{"compound": "amorphous In-Ga-Zn oxide (In:Ga:Zn = 5:1:6)", "system": "Ga atom (bonded to 4 O; 2.58 Å from the defect) at interstitial H (charge +1; as a hydroxyl; nearest metals Zn at 2.4 Å, Ga at 2.6 Å, Zn at 2.6 Å, Zn at 2.7 Å and In at 2.8 Å)", "method": "r2SCAN", "remark": "such values missed their lab check; a learned potential made the glass; the sign means little, as η is near 1", "quadrupole coupling C_Q of ⁷¹Ga [MHz]": -9.8, "field-gradient asymmetry η": 0.96}
{"compound": "4H-CSi", "space_group": "P6_3mc", "system": "nearest-neighbor Cl_C–Sc_Si pair, in its lowest form at each charge", "method": "DD-r2SCAN", "remark": "not checked against measurements", "transition level above valence band (+2/+1) [eV]": 2.28, "pressure coefficient of the transition level's height above the valence band (+2/+1) [meV/GPa]": 8, "pressure coefficient of the transition level's depth below the conduction band (+2/+1) [meV/GPa]": -5}